Simulation summary

Within DFT (LDA), Sn₂SrTe₃ in #164 is found to have a mh* (harmonic average over directions) of 0.195 m_0.
Cu₂Ti(10-10) surface in #191 (7.3 Å slab) was studied in DFT (r2SCAN), where its surface energy equals 2.32 J m-2.
Within hybrid DFT (HSE06), a neutral Sc-on-Y antisite in YSc2Al3N6 in P-3m1 (48-atom cell) is found to have a calculated max. energy gap near EF of 1.034 eV and a calculated HOMO-LUMO energy gap ΔEHL of 1.034 eV.
Within DFT (PBEsol), RuCaB in #129 (remark: without LO-TO splitting) is found to have a top zone-centre optical mode of 579 cm-1.
Within DFT (PBEsol), S substituting for P in Ba8Pd3P in R-3m (1 in 4) is found to have a substitution energy of -1.71 eV.
CoLaN₃(1 0 0) surface in #2 (12.1 Å slab) was studied in hybrid DFT (HSE06), where its ⟨dNN⟩ equals 1.647 Å, its film thickness (nucleus to nucleus) equals 11.20 Å and its separation of the closest pair of atoms equals 1.146 Å.
Within hybrid DFT (HSE06), Ba3Zr2TaO9 in P-3m1 is found to have an electronic density of states near the Fermi level (within about 0.4 eV) of 0.173 states/eV per atom.
Within r²SCAN+SOC, WC-type HfS(11-20) surface in #187 (10.1 Å slab) (remark: doubtful: it includes the strain energy of another functional's geometry) is found to have a surface energy of 2.03 J m-2.